First-principles data

r²SCAN run on rubidium cadmium bromide (Pnma), (120) slab finished: surface formation energy = 0.18 J/m²
r²SCAN run on LaY2Co (Pnma) finished: magnetic moment per atom = 0.05 μB per atom
r²SCAN run on Ni6BP2 (P-62m), (10-10) surface, slab: large finished: ΔE_H2O* (r2SCAN) = -0.56 eV
r²SCAN run on Ti2Al5Ge (P-4m2) finished: bulk modulus B = 117 GPa